Computed values

Q: What does DFT (PBEsol) give for NiCu3Al6 (space group P3m1)?
A: The density of states within about 0.2 eV of the Fermi energy is 0.270 states/eV per atom, the isotropic shear modulus μ (Hill approximation) is 69.95 GPa, the aggregate Young's modulus Y (VRH) is 176.1 GPa, the single-crystal elastic constant C11 is 220.0 GPa, the single-crystal elastic constant C12 is 86.29 GPa and the single-crystal elastic constant C13 is 52.55 GPa.

Task: estimate the DFT (PBEsol) result for FeIr2 (space group P-3m1).
Answer: density of states within about 0.2 eV of the Fermi energy 1.000 states/eV per atom, average Fermi velocity 4.602 10⁵ m/s, spin polarisation near the Fermi level -1.08 %, isotropic shear modulus μ (Hill approximation) 192.2 GPa, aggregate Young's modulus Y (VRH) 476.3 GPa and single-crystal elastic constant C11 614.6 GPa

Q: What does DFT (r2SCAN) give for SrPtGa$_{6}$ (space group P4/mmm)?
A: The density of states within about 0.4 eV of the Fermi energy is 0.271 states/eV per atom.

Q: What does DFT (PBEsol) give for a molybdenum-on-germanium substitution in rutile GeO$_{2}$ (substitution level 1/8) (remark: doubtful: the cell isn't fully relaxed)?
A: The ΔE$_{sub}$ is 0.4 eV.

Task: estimate the DFT (PBEsol) result for Li4SnPbS4Se2 (space group Cm).
Answer: mean atomic volume 23 Å3/atom

Task: estimate the hybrid DFT (HSE06) result for the FeCo$_{5}$Zn$_{2}$(100) surface (space group I4/mmm) (film thickness 3.9 Å) (remark: doubtful: the cells may be in different spin or electronic states, so their differences needn't come from the stated change).
Answer: workfunction 4.3 eV

Q: What does DFT (PBEsol) give for the ordered TlBr$_{0.8}$I$_{0.2}$(110) surface (space group I4/mmm) (film thickness 6.6 Å)?
A: The calculated min. direct gap is 2.473 eV.

Task: estimate the MS0 result for Cs6K4CuAgSb4 (space group P2/m) (remark: doubtful: it includes the strain energy of another functional's geometry).
Answer: mixing energy relative to Cs$_{3}$K$_{2}$AgSb$_{2}$ and Cs$_{3}$K$_{2}$CuSb$_{2}$ in the R$\bar{3}$m structure 0.783 meV atom⁻¹

Task: estimate the r²SCAN+SOC result for the Zr$_{2}$TaGe$_{2}$(100) surface (space group P4/mbm) (film thickness 10.4 Å).
Answer: density of states within about 0.2 eV of the Fermi energy 0.748 states/eV per atom

Q: What does N12 give for TaNb2W4Mo (space group Pmmm)?
A: The density of states within about 0.4 eV of the Fermi energy is 0.552 states/eV per atom.

Task: estimate the DFT (PBEsol) result for SnPtS2Te2 (space group Imm2).
Answer: mean atomic volume 26 Å3/atom

Task: estimate the DFT (r2SCAN) result for a neutral Ga-on-Ru antisite in MgSc4RuGa2 (space group R-3m) (32-atom cell).
Answer: density of states within about 0.4 eV of the Fermi energy 0.402 states/eV per atom

Q: What does SCAN give for Nb$_{2}$Ta$_{3}$Al (space group R$\bar{3}$m) (remark: doubtful: it includes the strain energy of another functional's geometry)?
A: The E$_{form}$ is 0.0 eV per atom.

Task: estimate the PBEsol+D4 result for the NpS(001) surface (space group Fm$\bar{3}$m) (film thickness 8.1 Å).
Answer: magnetic moment 2.0 μB/atom

Task: estimate the DFT (r2SCAN) result for a hydrogen-on-oxygen substitution in MgAl$_{2}$O$_{4}$ (space group I4$_{1}$/amd) (substitution level 1/16) (remark: doubtful: the result may have an error that comes from the set-up or the analysis).
Answer: mean dopant–neighbour distance over the 4 closest atoms 1.951 angstrom

Task: estimate the r²SCAN+SOC result for a titanium-on-zirconium substitution (site 1 of 2) in ordered Hf$_{0.2}$Zr$_{0.8}$C (space group C2/m) (substitution level 1/12).
Answer: density of states within about 0.4 eV of the Fermi energy 0.136 states/eV per atom

Q: What does DFT (PBEsol) give for a neutral vacancy on the lanthanum sublattice in LaIrRhSnP (space group P4/nmm) (30-atom host supercell)?
A: The density of states within about 0.4 eV of the Fermi energy is 0.499 states/eV per atom.

Task: estimate the DFT (r2SCAN) result for an arsenic-on-iron substitution in rhombohedral BiFeO$_{3}$ (space group R3c) (substitution level 1/8).
Answer: a-axis lattice constant 5.599 angstrom, unit-cell parameter c 14.23 angstrom, mean dopant–neighbour distance over the 6 closest atoms 2.179 angstrom and per-atom volume change ΔV/V$_{0}$ 3.410 %

Task: estimate the RS-DDH result for a silicon-on-carbon substitution in SrCO$_{3}$ (space group Ama2) (substitution level 1/6).
Answer: calculated width of the largest electronic gap close to E$_{F}$ 8.174 eV and calculated highest occupied to lowest unoccupied eigenvalue gap 8.174 eV

Task: estimate the SOGGA result for Cu7Al (space group R-3m) (remark: doubtful: it includes the strain energy of another functional's geometry).
Answer: E$_{form}$ 0.0 eV per atom

Task: estimate the SCAN+rVV10 result for the hexagonal Be$_{3}$N$_{2}$(10$\bar{1}$0) surface (film thickness 4.9 Å).
Answer: ionisation energy 5.3 eV

Task: estimate the DFT (r2SCAN) result for a neutral Sn-on-Te antisite (7-fold site) in PdSnTe4 (space group P2/m) (24-atom cell, from the pure elements).
Answer: formation enthalpy 0.0 eV

Task: estimate the DFT (PBEsol) result for the PtNi$_{2}$(010) surface (space group Cmcm) (film thickness 11.0 Å).
Answer: magnetic moment 0.6 μB/atom

Task: estimate the DFT (r2SCAN) result for HfZrCN (space group I$\bar{4}$m2).
Answer: a-axis lattice constant 4.618 angstrom and unit-cell parameter c 9.224 angstrom